Simulation summary

## PbTe(110) deposited on Ag2O3(110)
r²SCAN+rVV10 with HSE06 band edges results
remark: this method missed its lab check
electron barrier from Ag2O3 into PbTe: 0.02 eV

## CsNa2AuO2 (Pnnm), Au-197 Moessbauer spectrometry
r²SCAN results
Au quadrupole splitting: -6.06 mm/s
electric field gradient Vzz at Au: -57.1 ×10²¹ V/m²
gold electric field gradient (EFG) asymmetry parameter: 0.04

## amorphous Zr50Mo39Ni11
r²SCAN results
remark: a learned potential made the glass
Young's modulus of elasticity: 71.448 GPa

## EuMg2OsH8 (P-3m1)
r²SCAN + SOC results
europium orbital moment m_orb for S ∥ c: -0.013 μB
local orbital moment on Eu for spin quantisation along the a axis: -0.025 μB

## V5Ge3 (P6_3/mcm)
r²SCAN + SOC results
anisotropy constant K: 0.27 MJ/m³
magnetocrystalline anisotropy energy: 0.038 meV per magnetic atom

## BaAu2(SO4)4 (C2/m)
r²SCAN results
S a-axis RMS displacement at 298 K: 0.153 Å
√⟨u_b²⟩ of S at 298 K: 0.098 Å
rms displacement of S along c at 298 K: 0.144 Å
O a-axis RMS displacement at 298 K: 0.169 Å
√⟨u_b²⟩ of O at 298 K: 0.127 Å
rms displacement of O along c at 298 K: 0.165 Å

## BaZrO3(100) covered by TaN(11-20) [P-62m]
r²SCAN+rVV10 results
dipole potential step across the interface: 1.25 eV

## ScIrGe (Pnma)
r²SCAN results
magnitude of the Ir quadrupole coupling constant: 276 MHz
highest Ir NQR frequency: 148 MHz